With r2SCAN, we obtain for an extra Fe atom in amorphous Si3N4 (charge +1, mean over cells' lowest sites) (remark: a learned potential made the glass; the guest binds to a flaw of the glass in some cells) a Q<sub>B</sub>(Fe) of 0.88 e and a N↑ − N↓ of 3 μ_B.
Calculations on Fe<sub>i</sub> migration in ZrN (zirconium mononitride) in Fm-3m with r2SCAN yield a Q<sub>Bader</sub>(Fe), lowest-energy state of 0.17 e, a m_Fe, lowest-energy state of 0 μ_B, a ground-state relaxation volume of 15.4 Å^3, a closest Fe-N contact in the lowest-energy structure of 1.93 angstrom and a closest Fe-Zr contact in the lowest-energy structure of 2.03 angstrom.
With r2SCAN, we obtain for Fe<sub>i</sub> migration in HfN (hafnium mononitride) in Fm-3m a Bader charge on Fe at the saddle point of -0.34 e, a Fe magnetic moment at the saddle point of 0 μ_B, a relaxation volume at the saddle point of 17.8 Å^3, a minimum Fe-N distance at the transition state of 1.88 angstrom and a minimum Fe-Hf distance at the transition state of 2.07 angstrom.
Calculations on the point defect Fe<sub>C</sub> in WC (tungsten carbide) in P-6m2 with r2SCAN yield a net Bader charge of iron of -0.23 e, a magnetic moment on the Fe atom of 1.53 μ_B, an Ω<sub>rel</sub> of 9.2 Å^3, a nearest Fe–W separation of 2.32 angstrom and a nearest Fe–C separation of 2.82 angstrom.
With r2SCAN, we obtain for Fe on C's site in Mo2C in Pbcn a net Bader charge of iron of -0.53 e, a magnetic moment on the Fe atom of 0 μ_B, an Ω<sub>rel</sub> of 8.2 Å^3 and a nearest Fe–Mo separation of 2.14 angstrom.
Calculations on interstitial Fe in Ti2CN in I41/amd (an ordered alloy) with r2SCAN yield a net Bader charge of iron of 0.49 e, a magnetic moment on the Fe atom of 1.50 μ_B, an Ω<sub>rel</sub> of 17.3 Å^3, a nearest Fe–C separation of 1.91 angstrom, a nearest Fe–N separation of 1.91 angstrom and a nearest Fe–Ti separation of 2.17 angstrom.